{"compound": "cubic AlNi", "space_group": "Pm-3m", "system": "[001]-oriented step edge on the (110) face, unreconstructed, one layer high, from the vicinal (210) surface with terraces 6.1 Å wide, second lowest-energy edge termination in PBEsol at midway chemical potentials, whose least coordinated atom is Ni with 8 neighbours, with 0.5 fewer Al atoms per period than the crystal and its terraces would have", "method": "LDA on rescaled PBEsol geometries", "remark": "such dipoles came out smaller than the few measured ones", "step dipole moment per period (positive if it lowers the work function) [D]": 0.061}
{"compound": "hexagonal Co", "space_group": "P6_3/mmc", "system": "open [1-100] step on the (0001) surface, unreconstructed, one layer high, from the vicinal (11-26) surface with terraces 3.7 Å wide, mean of two alternating steps", "method": "r²SCAN+rVV10 on rescaled PBEsol geometries", "remark": "such dipoles came out smaller than the few measured ones", "step dipole moment per period (positive if it lowers the work function) [D]": 0.311}
{"compound": "CoSi2", "system": "close-packed B-type step (triangular microfacet) on the (111) surface, fluorite structure, unreconstructed, terrace ending in a whole Si-Co-Si layer, one layer high, from the vicinal (553) surface with terraces 14.1 Å wide, lowest-energy edge termination in PBEsol at midway chemical potentials, whose least coordinated atom is Co with 6 neighbours, stoichiometric", "method": "r²SCAN+rVV10 on rescaled PBEsol geometries", "remark": "rough, as it depends on the slab's thickness; such dipoles came out smaller than the few measured ones", "step dipole moment per period (positive if it lowers the work function) [D]": 0.183}
{"compound": "NiSi2", "system": "A-type step on the (111) surface, fluorite structure, unreconstructed, terrace ending in a whole Si-Ni-Si layer, one layer high, from the vicinal (113) surface with terraces 5.5 Å wide, lowest-energy edge termination in PBEsol at midway chemical potentials, whose least coordinated atom is Si with 5 neighbours, stoichiometric", "method": "RPBE on rescaled PBEsol geometries", "remark": "such dipoles came out smaller than the few measured ones", "step dipole moment per period (positive if it lowers the work function) [D]": -0.194}